Calculated properties

| formula | space group | functional | remark | net magnetization [μ_B/atom] |
|---|---|---|---|---|
| BiIrSe | No. 29 | r²SCAN | - | 0.0 |
| LiCoMnO4 | No. 74 | r2SCAN+U | - | 0.0 |
| SmBeHS2 | No. 186 | r²SCAN | 4f moments left out | 0.0 |
| NdAlTeO6 | P312 | r2SCAN+rVV10 | 4f moments left out | 0.0 |
| RbSrCoH6 | No. 186 | GGA-PBE | - | 0.0 |
| TaRe6B3 | No. 186 | r²SCAN | - | 0.0 |
| CsRh3PbS2 | No. 166 | r²SCAN | - | 0.0 |
| HfTiN2 | No. 166 | r²SCAN | - | 0.0 |
| Li2NiO3 | Immm | r²SCAN | the magnetic order is undecided | 0.0 |
| Sr2CoO4 | No. 139 | r²SCAN | the magnetic order is undecided | 0.3 |
| MnF3 | C2/c | HSE06 | - | 1.0 |
| Cu3PS4 | No. 215 | r2SCANh | - | 0.0 |
| TlBiCdF6 | P-6 | HSE06 | - | 0.0 |
| Ca2Co4GaP3 | No. 99 | r²SCAN | - | 0.1 |
| Mg5O4F2 | P-3m1 | r2SCAN+rVV10 | - | 0.0 |
| Ti2N2S | No. 164 | r²SCAN | - | 0.0 |
| Li4SnO4 | C2/m | r²SCAN | - | 0.0 |
| Rb2Mg3GeP4 | C222 | r2SCAN+rVV10 | - | 0.0 |
| AgYW2O8 | No. 2 | r²SCAN | - | 0.0 |
| LiBi2AuSe4 | No. 15 | r2SCAN+rVV10 | - | 0.0 |
| Y2Br3 | No. 12 | r2SCAN+rVV10 | - | 0.0 |
| TlLaOSe | No. 11 | r²SCAN | - | 0.0 |
| GdWO4Br | No. 2 | r2SCAN+rVV10 | the magnetic order is undecided | 0.0 |
| HfTaGe | No. 129 | r²SCAN | - | 0.0 |